| Formula | System | Method | Remark | Result |
|---|---|---|---|---|
| Al(111) (clean surface) | ordered monolayer of the carboxylic acid C8H8O2 (R-COOH → RCOO* + ½ H2, R = benzyl), areal density 4.15 nm⁻², 2-molecule supercell | BEEF-vdW on rev-vdW-DF2 geometries | not checked against measurements; a thicker slab binds a little more weakly | reaction energy per molecule relative to the uncoated surface and gas-phase molecules (negative = favorable) -1.76 eV |
| bare (100) surface of TiN | ordered monolayer of C6H6O (R-OH → RO* + ½ H2, R = phenyl), areal density 3.74 nm⁻², 1-molecule supercell | rev-vdW-DF2 | not checked against measurements | reaction energy per molecule relative to the uncoated surface and gas-phase molecules (negative = favorable) -1.61 eV; monolayer formation energy per unit area from the uncoated surface and the gas (negative if favourable) -6.0 eV/nm²; work function of the bare surface 3.20 eV |
| adsorbate-free rutile-type TiO₂(110) | ordered monolayer of the thiol C7H8S (R-SH → RS* + H*, R = benzyl, H* on a surface anion), areal density 5.23 nm⁻², 2-molecule supercell | r2SCAN+rVV10 on rev-vdW-DF2 geometries | not checked against measurements; sensitive to the slab's thickness; not every molecule is bonded to the surface; protons moved, so the layer isn't quite the equation's product | reaction energy per molecule relative to the uncoated surface and gas-phase molecules (negative = favorable) -1.06 eV |
| bare (110) surface of NiAl | ordered monolayer of the carboxylic acid C12H24O2 (R-COOH → RCOO* + ½ H2, R = undecyl), areal density 3.46 nm⁻², 2-molecule supercell | rev-vdW-DF2 | not checked against measurements | reaction energy per molecule relative to the uncoated surface and gas-phase molecules (negative = favorable) -2.29 eV; monolayer formation energy per unit area from the uncoated surface and the gas (negative if favourable) -7.9 eV/nm²; work function of the bare surface 4.89 eV |